| compound | space group | functional | bulk modulus [GPa] |
|---|---|---|---|
| Ce6PtZrO15 | Fmmm | r2SCAN | 190 |
| ordered Ba₀.₅Sr₀.₅I₂ | No. 10 | r2SCAN+rVV10 | 11 |
| α-dysprosium sesquisulfide | - | r2SCAN | 87 |
| CeHf₂ON₃ | No. 62 | r2SCAN | 196 |
| La₉In₃C₂ | No. 164 | r2SCAN+rVV10 | 46 |
| K₂NaSrCaY₃Mn₄O₁₆ | No. 2 | r2SCAN | 120 |
| SbTe₂ | No. 156 | r2SCAN+D4 | 28 |
| silicon(IV) sulfide (SiS₂) | No. 14 | r2SCAN+D4 | 18 |
| Tl₂SbF₇ | No. 2 | r2SCAN | 14 |
| Mn₂AlC | No. 194 | r2SCAN | 166 |
| Bi₄Ni₆O₁₉ | No. 197 | r2SCAN | 149 |
| Ca₂AlNbO₆ | No. 14 | r2SCAN | 189 |
| CaZr₂N₃ | No. 139 | PBEsol | 215 |
| Mg₂Pt₇Au | No. 123 | r2SCAN | 205 |
| BiRuS | Pbca | r2SCAN | 128 |
| Hf₄Zr₂PbSnB₁₀ | No. 156 | r2SCAN | 171 |